Computed values

Br-atom loss on electron ionization of gaseous IrClBr2 (products: IrClBr⁺ + Br + 2 e⁻) by B2GP-PLYP-D3(BJ)//ωB97X-D3(BJ) (remark: not checked against measurements; a ground state's spin is unsure) → thermochemical threshold energy at 0 K 11.82 eV
H-atom loss on electron ionization of gaseous SeH(SiH3) (products: Se(SiH3)⁺ + H + 2 e⁻) by ωB97M-V//ωB97X-D3(BJ) (remark: not checked against measurements) → thermochemical threshold energy at 0 K 12.30 eV
dissociative electron attachment to gas-phase CHCl yielding CH⁻ + Cl by r2SCAN-D4//ωB97X-D3(BJ) (remark: not checked against measurements; a ground state's spin is unsure) → thermochemical threshold energy at 0 K 2.79 eV
gas-phase dissociative ionization e⁻ + AlCl(OtBu) → AlCl + OtBu⁺ (rearranged) + 2 e⁻ by B2GP-PLYP-D3(BJ)//ωB97X-D3(BJ) (remark: not checked against measurements) → thermochemical threshold energy at 0 K 8.82 eV